Computed values

reactant complex of the gas-phase abstraction Pt(CH3)2(cod) + CH3 → Pt(cyclo[CH2CH2CHCHCH2CHCHCH])(CH3)2 + CH4, doublet; cod: 1,5-cyclooctadiene by ωB97X-D3(BJ) => r_C–H (bond cleaved in the reaction) 1.10 Å, Mayer bond order of the C–H bond broken in the reaction 0.93, C-H bond distance (bond that forms during the reaction) 2.83 Å, Mayer bond index of the C-H bond that the reaction creates 0.00
gaseous CH3⁻, singlet, anion of: methyl radical by ωB97X-D3(BJ) => C(center)–H(ligand) distance 1.104 Å, angle between two C–H bonds 108 °
reactant complex of the gas-phase abstraction Ru(CH2CHCHCH2)(PhEt) + H → Ru(cyclo[C(CH2CH2)CHCHCHCHCH])(CH2CHCHCH2) + H2, doublet; PhEt: ethylbenzene by ωB97X-D3(BJ) => r_C–H (bond cleaved in the reaction) 1.10 Å, Mayer bond order of the C–H bond broken in the reaction 0.97, H–H distance (bond formed in the reaction) 2.72 Å, MBO(H–H) for the bond made in the reaction 0.00
post-reactive complex for CH3CH2OH + Si(O)(OSiH3)3 → CH3CHOH + Si(OH)(OSiH3)3 (gas phase), doublet; second reactant: a molecular model of a non-bridging oxygen, which is an Si-O radical; surface modeled: silica by ωB97X-D3(BJ) => r_C–H (bond cleaved in the reaction) 2.17 Å, Mayer bond order of the C–H bond broken in the reaction 0.12, O-H bond distance (bond that forms during the reaction) 0.97 Å, Mayer bond index of the O-H bond that the reaction creates 0.88
the reactant complex of the gas-phase reaction SiCl3(CH2CH2CH3) + Si(O)(OSiH3)3 → SiCl3(CH2CH2CH2) + Si(OH)(OSiH3)3, doublet; second reactant: a molecular model of a non-bridging oxygen, which is an Si-O radical; surface modeled: silica by ωB97X-D3(BJ) => r_C–H (bond cleaved in the reaction) 1.10 Å, Mayer bond order of the C–H bond broken in the reaction 0.97, O-H bond distance (bond that forms during the reaction) 3.59 Å, Mayer bond index of the O-H bond that the reaction creates 0.00
gas-phase abstraction Ir(EtCp)(chd) + H → Ir(cyclo[C(CHCH3)CHCHCHCH])(chd) + H2, chd: 1,3-cyclohexadiene by ωB97X-D3(BJ) => r(C–H) of the reacting bond in the first reactant 1.10 Å, Mayer bond order (MBO) of the reactive C–H bond in the first reactant 0.94, Hirshfeld charge of Ir in the first reactant 0.15 e, Hirshfeld charge q(C) at the first reactant's reaction site -0.07 e
gaseous CH3 by PBE0-D3(BJ) => d(C-H), centre to ligand 1.079 Å, intrinsic atomic orbital charge on the central C -0.59 e, Bader charge of the central C atom -0.12 e
reactant complex of the gas-phase abstraction Ru(CH2CHCHCH2)(PhEt) + H → Ru(cyclo[C(CHCH3)CHCHCHCHCH])(CH2CHCHCH2) + H2, doublet; PhEt: ethylbenzene by ωB97X-D3(BJ) => r_C–H (bond cleaved in the reaction) 1.10 Å, Mayer bond order of the C–H bond broken in the reaction 0.94, H–H distance (bond formed in the reaction) 4.15 Å, MBO(H–H) for the bond made in the reaction 0.00
transition state of the gas-phase abstraction Ru(PhEt)(chd) + OH → Ru(cyclo[C(CHCH3)CHCHCHCHCH])(chd) + H2O, doublet path; PhEt: ethylbenzene, chd: 1,3-cyclohexadiene by ωB97X-D3(BJ) => breaking C–H bond length 1.41 Å, order of the breaking carbon-hydrogen bond from Mayer analysis 0.49, O-H distance (forming bond) 1.24 Å, Mayer's bond order for the nascent oxygen-hydrogen bond 0.45
gas-phase oxidative-addition pathway from PtCl2(CO) + CH4 to PtH(CH3)Cl2(CO) by ωB97X-D3(BJ) (remark: a species has a lower, rearranged form) => distance in the product between the formerly bonded C and H atoms 2.43 Å, Mayer bond order (MBO) of the cleaved C–H bond in the product 0.04, length of the newly formed Pt–C bond in the product 2.03 Å, product Mayer bond order for the newly created Pt–C bond 0.89, length of the newly formed Pt–H bond in the product 1.50 Å, product Mayer bond order for the newly created Pt–H bond 0.94
transition state of the gas-phase abstraction Ru(Me-amd)2(CO)2 + H → Ru(CH3NC(CH2)NCH3)(Me-amd)(CO)2 + H2, doublet path; Me-amd: N,N'-dimethylacetamidinate by ωB97X-D3(BJ) => breaking C–H bond length 1.34 Å, order of the breaking carbon-hydrogen bond from Mayer analysis 0.49, interatomic distance of the nascent H-H bond 0.95 Å, MBO of the forming H–H bond 0.50
transition state of the gas-phase abstraction Rh(cod)Cp + CH3 → Rh(cyclo[CH2CH2CHCHCH2CHCHCH])Cp + CH4, doublet path; cod: 1,5-cyclooctadiene by ωB97X-D3(BJ) => breaking C–H bond length 1.28 Å, order of the breaking carbon-hydrogen bond from Mayer analysis 0.56, C-H distance (forming bond) 1.44 Å, Mayer's bond order for the nascent carbon-hydrogen bond 0.48
gas-phase abstraction Ir(EtCp)(chd) + CH3 → Ir(cyclo[CH2CHCHCHCHCH])(EtCp) + CH4, chd: 1,3-cyclohexadiene by ωB97X-D3(BJ) => r(C–H) of the reacting bond in the first reactant 1.11 Å, Mayer bond order (MBO) of the reactive C–H bond in the first reactant 0.93, Hirshfeld charge of Ir in the first reactant 0.15 e, Hirshfeld charge q(C) at the first reactant's reaction site -0.08 e